DFT results

With PET-MAD-S 1.6 (machine-learned potential), we obtain for TaVCo2 (space group P21/m) (at 12 GPa) a mean atomic volume of 12 A^3/atom.